SrAg2Sn2 (No. 139); DFT-PBE; density of states within about 0.2 eV of the Fermi level: 0.313 states/eV per atom
hexagonal molybdenum monophosphide; DFT-PBEsol; density of states within about 0.2 eV of the Fermi level: 0.392 states/eV per atom; mean Fermi velocity: 6.198 10⁵ m/s; shear modulus (Hill average): 144.7 GPa; Young's modulus (Hill average): 360.5 GPa; elastic constant C11: 363.1 GPa; elastic constant C12: 131.7 GPa
Co2HfSi2 (No. 139), -1.2% biaxial strain in the (001) plane; DFT-PBEsol; density of states within about 0.2 eV of the Fermi level: 0.450 states/eV per atom; mean in-plane stress, positive in tension: -4.700 GPa
TiIr2NiSi4 (No. 6); DFT (LDA); density of states within about 0.2 eV of the Fermi level: 0.540 states/eV per atom
rutile vanadium(IV) oxide, +0.5% biaxial strain in the (001) plane; DFT-PBEsol (remark: doubtful); density of states within about 0.2 eV of the Fermi level: 0.784 states/eV per atom; energy relative to the unstrained cell: 0.472 meV/atom; mean in-plane stress, positive in tension: 2.166 GPa
WReS4 (Cm), +1.5% biaxial strain in the (100) plane; r2SCAN+D3(BJ); density of states within about 0.2 eV of the Fermi level: 0.478 states/eV per atom; energy relative to the unstrained cell: 4.321 meV/atom; mean in-plane stress, positive in tension: 2.434 GPa
Ti6GaBSb (No. 174), at 4 GPa; DFT (r2SCAN); density of states within about 0.2 eV of the Fermi level: 0.580 states/eV per atom
Sr2TiNbO6 (No. 123); DFT (LDA); density of states within about 0.2 eV of the Fermi level: 0.212 states/eV per atom; shear modulus (Hill average): 114.7 GPa; Young's modulus (Hill average): 289.6 GPa; elastic constant C11: 349.8 GPa; elastic constant C12: 157.3 GPa; elastic constant C13: 102.6 GPa
InSb (Immm), -1% biaxial strain in the (100) plane; r2SCAN+D4; density of states within about 0.2 eV of the Fermi level: 0.371 states/eV per atom; mean Fermi velocity: 13.46 10⁵ m/s
Hf3Ge2 (P4/mbm), -1% biaxial strain in the (110) plane; DFT (r2SCAN); density of states within about 0.2 eV of the Fermi level: 0.599 states/eV per atom; energy relative to the unstrained cell: 3.071 meV/atom; mean in-plane stress, positive in tension: -2.709 GPa
ordered In0.8Ga0.2Bi (No. 119); r2SCAN+rVV10 (remark: doubtful); density of states within about 0.2 eV of the Fermi level: 0.090 states/eV per atom
NbMoAs2 (P-6m2), +3.6% shear strain between [1-100] and [11-20]; DFT-PBEsol; density of states within about 0.2 eV of the Fermi level: 0.699 states/eV per atom; energy relative to the unstrained cell: 4.365 meV/atom; shear stress: 2.413 GPa